r2SCAN with HSE06 band edges gives AlSi on amorphous HfO2 (remark: a learned potential made the glass; doubtful) a hole barrier height of 4.48 eV. r2SCAN with HSE06 band edges predicts that Ti3W on a-ZrO2 (remark: a learned potential made the glass; doubtful) has a hole barrier height of 4.13 eV. r2SCAN with hybrid band edges predicts that the GaN/a-Al0.8Si0.2O1.37N0.15 interface (remark: a learned potential made the glass) has a valence-band offset ΔEv (barrier for holes from GaN into Al0.8Si0.2O1.37N0.15) of 0.919 eV. r2SCAN with HSE06 band edges gives ReSi on amorphous Al2O3 (remark: a learned potential made the glass; doubtful) a hole barrier height of 4.30 eV. r2SCAN with HSE06 band edges predicts that Ta3Pt on a-Al2O3 (remark: a learned potential made the glass; doubtful) has a hole barrier height of 4.38 eV. r2SCAN with HSE06 band edges predicts that PbTa on a-Al2O3 (remark: a learned potential made the glass; doubtful) has a hole barrier height of 4.04 eV. r2SCAN with HSE06 band edges predicts that Sc3Zr on amorphous SiO2 (remark: a learned potential made the glass; doubtful) has a hole barrier height of 5.79 eV. r2SCAN+rVV10 with HSE06 band edges predicts that FeB-type ZrGe(110) on tetragonal Bi2OS2(001) (remark: this method failed a lab check: a barrier's change between two metals on one substrate) has a hole barrier height of 1.51 eV. r2SCAN with hybrid band edges predicts that the GaN/a-Y2O3 interface (remark: a learned potential made the glass) has a valence-band offset ΔEv (barrier for holes from GaN into Y2O3) of 0.878 eV. r2SCAN+rVV10 with HSE06 band edges gives orthorhombic Ti3B4(001) on rhombohedral Bi2Se3(0001) (remark: this method failed a lab check: a barrier's change between two metals on one substrate) a hole barrier height of 0.773 eV. r2SCAN with HSE06 band edges predicts that Ta3V on amorphous HfO2 (remark: a learned potential made the glass; doubtful) has a hole barrier height of 4.26 eV. r2SCAN with HSE06 band edges predicts that BiPt on amorphous Al2O3 (remark: a learned potential made the glass; doubtful) has a hole barrier height of 4.22 eV. r2SCAN with hybrid band edges predicts that amorphous Al0.6Sr0.4O1.3 on GaN (remark: a learned potential made the glass) has a valence-band offset ΔEv (barrier for holes from GaN into Al0.6Sr0.4O1.3) of 0.998 eV. r2SCAN with HSE06 band edges gives Sb3Pb on a-Al2O3 (remark: a learned potential made the glass; doubtful) a hole barrier height of 4.02 eV. r2SCAN with HSE06 band edges predicts that Ni3Sc on a-SiO2 (remark: a learned potential made the glass; doubtful) has a hole barrier height of 5.39 eV. r2SCAN with HSE06 band edges gives CuHf on amorphous Al2O3 (remark: a learned potential made the glass; doubtful) a hole barrier height of 4.66 eV. r2SCAN+rVV10 with HSE06 band edges predicts that monolayer PbI2 on Mo(111) (remark: this method failed a lab check: a barrier's change between two contacts, against spectra) has a hole barrier height of 2.85 eV. r2SCAN with HSE06 band edges gives AlSr on a-ZrO2 (remark: a learned potential made the glass; doubtful) a hole barrier height of 4.43 eV. r2SCAN with HSE06 band edges gives OsRh on a-Al2O3 (remark: a learned potential made the glass; doubtful) a hole barrier height of 3.75 eV. r2SCAN with HSE06 band edges gives TaZr on a-HfSiO4 (remark: a learned potential made the glass; doubtful) a hole barrier height of 4.79 eV. r2SCAN with hybrid band edges gives the GaN/a-Al0.8B0.2N interface (remark: a learned potential made the glass) a valence-band offset ΔEv (barrier for holes from GaN into Al0.8B0.2N) of -0.198 eV. r2SCAN+rVV10 with HSE06 band edges gives monolayer Bi2Te3 on a Mg(0001) electrode (remark: this method failed a lab check: a barrier's change between two contacts, against spectra) a hole barrier height of 1.51 eV. r2SCAN with HSE06 band edges gives Bi3Pt on a-HfO2 (remark: a learned potential made the glass; doubtful) a hole barrier height of 3.41 eV. r2SCAN with HSE06 band edges gives Ta3Os on a-Al2O3 (remark: a learned potential made the glass; doubtful) a hole barrier height of 4.44 eV.